Computed values

HSE06 run on rhombohedral ordered YTe0.5S0.5 (R3m, no. 160), (11-20)-oriented surface, 7.9 Å film finished: density of electronic states g(E) within roughly 0.2 eV on either side of the Fermi level = 0.545 states/eV per atom
TM run on tetragonal Al3Ni2Nb (P4/mmm, no. 123) finished: density of electronic states g(E) within roughly 0.2 eV on either side of the Fermi level = 0.406 states/eV per atom
PBEsol run on tetragonal Ru3MoV2 (P4/mmm, no. 123), (110)-oriented surface, 8.2 Å film finished: density of electronic states g(E) within roughly 0.2 eV on either side of the Fermi level = 1.055 states/eV per atom
r2SCAN run on AgCd (Pm-3m), (110) surface, 9.4 Å film (remark: doubtful) finished: density of electronic states g(E) within roughly 0.2 eV on either side of the Fermi level = 0.312 states/eV per atom